First-principles data

When a F–Si defect pair (F_i–Si_C) in 4H-silicon carbide (4H polytype, charge 0, spin 1/2, on the hexagonal site of C, about Cs symmetry, nucleus: C with 4 Si at 1.85 to 1.91 Å, 3.19 Å from the atom with the most spin, mean of 2 alike) is calculated with r2SCAN on HSE06 geometries (remark: this charge is never the stable one; in a test radical the isotropic part was over 25% off the all-electron value), the carbon-13 contact hyperfine coupling is 10.8 MHz and the ¹³C anisotropic hyperfine parameter b (A∥ = a + 2b) is 4.86 MHz.
We ran PBEsol on HSE06 geometries on a S–S defect pair (S_C–S_C) in cubic diamond (carbon) (charge +1, spin 1/2, about C2h symmetry, nucleus: C with 3 C at 1.51 to 1.55 Å and 1 S at 1.73 Å, 1.73 Å from the atom with the most spin, mean of 4 alike) and found that its carbon-13 contact hyperfine coupling is 98.7 MHz, its ¹³C anisotropic hyperfine parameter b (A∥ = a + 2b) is 8.96 MHz and its atomic spin population (Voronoi partitioning) is 0.085 electrons.